First-principles data

Formula, Symmetry, Case, Method, Remark, Result, experimental value
orthorhombic ZrNiSi2, Pmc2_1, -, PBEsol, -, average DOS within approximately ±0.2 eV of the Fermi level 0.574 states/eV per atom, -
olivine LiMnPO4, -, -1.2% biaxial strain in the (001) plane, PET-OMat-S (machine-learned potential), -, total energy per atom referenced to zero strain 1.793 meV/atom; average of the two in-plane principal stresses (tension taken as positive) -2.171 GPa, -
trigonal In2NP, P3m1, -, MACE-MPA-0 (machine-learned potential), -, G_VRH 28.81 GPa; Young's modulus (Voigt–Reuss–Hill average) 77.42 GPa; C11 126.9 GPa; C12 62.25 GPa; C13 53.81 GPa; C33 149.6 GPa, -
trigonal Fe2PdNi, P3m1, -, r2SCAN, -, calculated band gap 0.00 eV, -
cubic ZrS2, Fm-3m, -, WC, doubtful: it includes the strain energy of another functional's geometry, enthalpy of formation -1.36 eV atom⁻¹, "ZrS2 (hexagonal, P-3m1): formation enthalpy = -577.4 kJ/mol (298 K)"
tetragonal ordered In0.8Al0.2As, I-4m2, -0.8% uniaxial strain along [100], PBE+D3, -, total energy per atom referenced to zero strain 0.406 meV/atom; uniaxial stress (tension positive) -0.593 GPa, -
monoclinic ordered PtGe0.25Si0.75, Cm, -, PBEsol, -, d_min(Ge–first shell) 2.462 Å; first-shell Ge bond distance (max.) 2.910 Å, -
orthorhombic ordered Sn0.5Ge0.5O2, Pnc2, -, PBE, -, calculated band gap 1.01 eV, -
monoclinic ZrW5N6, C2/m, -, PW91, -, average DOS within approximately ±0.4 eV of the Fermi level 0.427 states/eV per atom, -
rhombohedral YSc2In2N5, R3m, +1.5% biaxial strain in the (0001) plane, PBE, -, direction-averaged hole mass m_h (harmonic mean) 0.588 m0; total energy per atom referenced to zero strain 6.627 meV/atom; average of the two in-plane principal stresses (tension taken as positive) 5.594 GPa, -
cubic SnS2, Pa-3, -, r2SCAN+D3(BJ), -, calculated band gap 0.00 eV, SnS2 (P-3m1): band gap = 2.1 eV (n-type)
PdNiGeSi, Pmn21, -0.5% biaxial strain in the (100) plane, revPBE, -, average DOS within approximately ±0.2 eV of the Fermi level 0.333 states/eV per atom; total energy per atom referenced to zero strain 0.240 meV/atom; average of the two in-plane principal stresses (tension taken as positive) -0.480 GPa, -